Calculated properties

MgPd6Ga5 in Cmmm; r2SCAN; permittivity at 633 nm (ε1): -7.1; permittivity at 633 nm (ε2): 4.9